Simulation summary

- oxygen vacancy (V_O) in the vicinity of the SiO2/Si(111) interface, 2.4 Å into the amorphous SiO2 from interface 1, at a site bonded to 2 Si: r2SCAN (remark: one site in one model; shallow levels aren't counted) charge state stable for all Fermi levels in the Si band gap 0.00 e
- O vacancy with added H and F near the interface of HfO2/SiO2 on Si(001), 0.1 Å into the amorphous SiO2 from interface 1, the upper (001) face of Si against SiO2: r2SCAN (remark: one site in one model; shallow levels aren't counted) charge state stable for all Fermi levels in the Si band gap 0.00 e
- O vacancy near the interfaces of Hf0.5Zr0.5O2 over SiO2 on Si(001), 2.1 Å into the amorphous SiO2 from interface 2, the first interface of SiO2 with Hf0.5Zr0.5O2, at a site bonded to 2 Si: r2SCAN (remark: one site in one model; shallow levels aren't counted) charge state stable for all Fermi levels in the Si band gap 0.00 e
- Al substituting for Si near the interface between Si4O5N2 and Si(001), 1.5 Å into the amorphous Si4O5N2 from interface 2, at a site bonded to 1 N + 3 O: HISS (remark: one site in one model; shallow levels aren't counted) charge state stable for all Fermi levels in the Si band gap -1 e
- O vacancy near the interfaces of ZrO2 over SiO2 on Si(001), 2.3 Å into the amorphous SiO2 from interface 3, the second interface of SiO2 with ZrO2, at a site bonded to 2 Si: TASK (remark: one site in one model; shallow levels aren't counted) charge state stable for all Fermi levels in the Si band gap 0.00 e
- nitrogen vacancy (V_N) in the vicinity of the Si3N4/Si(001) interface, 0.3 Å into the amorphous Si3N4 from interface 1: r2SCAN (remark: one site in one model; shallow levels aren't counted; the defect moves or rebonds away from this site) charge state stable for all Fermi levels in the Si band gap 1 e